[hybrid DFT (HSE06)] Hf2Au8Zn (Immm), (001)-oriented surface, 12.7 Å film (remark: doubtful): DOS near EF (about ±0.2 eV) = 0.320 states/eV per atom
[hybrid DFT (HSE06)] Zr4CN3 (P-3m1), (11-20) surface, 8.0 Å film: DOS near EF (about ±0.2 eV) = 0.455 states/eV per atom
[DFT (PBEsol)] ordered In0.875Ga0.125P0.5As0.5 (Pmm2), V(In)[0] (site 2 of 4), 32-atom cell, from the pure elements (remark: doubtful): E_f = 3.19 eV
[DFT-LDA] Ga6NP2As3 (Pm), Zn(Ga) (site 6 of 6), 1 in 12: computed HOMO-LUMO gap = 0.000 eV
[DFT (PBEsol)] Ca4Pt3Ag (R-3m), (10-10)-oriented surface, 5.7 Å film (remark: doubtful: the cells may differ in a second way, such as a distortion that only some of them made, so their differences needn't come from the stated change): surface energy σ = 0.89 J m⁻²
[DFT (r2SCAN)] Ni5Al3 (Cmmm), As(Al) (next to 4 Al and 8 Ni), 1 in 12: lattice constant a = 6.557 angstrom, b-axis length = 7.444 angstrom, lattice constant c = 3.733 angstrom, mean dopant-site bond length (CN = 12) = 2.548 angstrom, change in average atomic volume = 0.439 %
[r²SCAN+D4] Ca2Al3 (Fdd2), (100)-oriented surface, 7.6 Å film: surface energy σ = 0.92 J m⁻²
[hybrid DFT (HSE06)] Y2ZnAl (Fm-3m), Mg substituting for Zn, 1 in 8: substitution energy E_sub = 0.33 eV
[rVV10] ordered HfPtSe2.5Te1.5 (Pm), V(Te)[0] (site 3 of 3), 24-atom cell, from the pure elements: E_f = 1.48 eV
[DFT (r2SCAN)] ordered Mg0.2Cd0.4Hg0.4Se (I-4m2), (100)-oriented surface, 6.5 Å film: conduction band minimum below the vacuum level = 4.26 eV
[DFT (r2SCAN)] Ti4CoAl3 (Cm), Ir(Co), 1 in 5: substitution energy E_sub = -1.53 eV
[DFT (r2SCAN)] MnGaGe (P4/nmm), As substituting for Ge, 1 in 8: lattice constant a = 4.038 angstrom, lattice constant c = 5.893 angstrom, mean dopant-site bond length (CN = 9) = 2.731 angstrom, change in average atomic volume = 0.045 %
[PET-OMat-S (machine-learned potential)] SrPtAgGa2 (P4/nmm), (100)-oriented surface, 8.8 Å film: surface energy σ = 0.72 J m⁻²
[DFT (PBEsol)] ZrIr2Si (Cmcm), (001) surface, 6.9 Å film: DOS near EF (about ±0.2 eV) = 0.824 states/eV per atom
[DFT (r2SCAN)] LaNiP (P63/mmc), O substituting for P, 1 in 12: substitution energy E_sub = 0.10 eV
[MACE-MPA-0 (machine-learned potential)] Ni2GaS3 (Cc): formation enthalpy = -0.48 eV per atom
[MEAM (force field)] Mn7CrCo (Fmm2): Hill-averaged shear modulus GH = 42.68 GPa, Young's modulus (Voigt–Reuss–Hill average) = 116.7 GPa, maximum zone-centre phonon frequency ω_max of the modelled cell = 213.7 cm^-1, Poisson's ratio (Voigt–Reuss–Hill average) = 0.367, isotropic aggregate VP = 5.217 km s⁻¹, polycrystalline transverse sound velocity = 2.389 km s⁻¹
[r²SCAN+SOC] TaRh2Zn (I4/mmm), (100)-oriented surface, 6.1 Å film: workfunction = 4.59 eV
[DFT (PBEsol)] HfTiN2 (R-3m), neutral Ti-on-Hf antisite, 28-atom cell, from the pure elements: E_f = -0.07 eV
[DFT (r2SCAN)] Ca2Pb3As3O12Br (P6_3/m): volume = 15.6 Å³ per atom
[DFT (PBEsol)] LaCrCl2F4 (I4/mmm): formation enthalpy = -2.78 eV per atom
[WC] rhombohedral BaTiO3, Cd(Ti), 1 in 7: computed maximum gap around the Fermi energy = 2.465 eV, computed HOMO-LUMO gap = 0.000 eV; vs measured: BaTiO3 (perovskite): band gap = 3.2 eV (approximate, undoped)
[HISS] USeO5 (P2_1/m) (remark: doubtful): CBM effective mass = 4.99 m_e
[MACE-MPA-0 (machine-learned potential)] Rh3AuZn4 (Pmmm), Al(Zn) (next to 4 Au and 4 Rh), 1 in 16: substitution energy E_sub = -1.09 eV
[MS-PBEl] ZrTiNb2Ni4Si8 (I4mm) (remark: doubtful: it includes the strain energy of another functional's geometry): formation enthalpy = -0.54 eV per atom
[r²SCAN+rVV10] Mg2Cr2O7 (C2/m): net magnetization = 0.18 μB per atom
[hybrid DFT (HSE06)] Pb3SnS4 (Pm), Sb(Sn), 1 in 4: computed maximum gap around the Fermi energy = 0.479 eV, computed HOMO-LUMO gap = 0.000 eV
[SevenNet-0 (machine-learned potential)] Na3Sn2F6Cl (R-3c), Bi(Sn), 1 in 4: substitution energy E_sub = 0.89 eV
[DFT (PBEsol)] ordered Mg6ZnIn1.5Ga0.5 (P-6): DOS near EF (about ±0.4 eV) = 0.391 states/eV per atom, ΔH_mix relative to Mg6ZnGa2 (P-62m) and Mg6ZnIn2 (P-62m) = 0.507 meV atom⁻¹
[MACE-MPA-0 (machine-learned potential)] SrNiAl2 (R-3m): minimum optical phonon frequency ω_min at the Γ point (imaginary modes negative) = 89.33 cm^-1
[DFT (r2SCAN)] V3Co13 (Amm2), neutral Co vacancy (site 6 of 7), 32-atom cell (remark: doubtful): DOS near EF (about ±0.4 eV) = 0.896 states/eV per atom, spin polarization ratio near the Fermi energy = -38.22 %, cell spin magnetic moment = 34.49 μ_B, maximum spin magnetic moment on a single atom = 1.968 μ_B
[PET-OMat-S (machine-learned potential)] ScMn6Sn6 (P6/mmm), Sb substituting for Sn (site 3 of 3), 1 in 18: substitution energy E_sub = -0.16 eV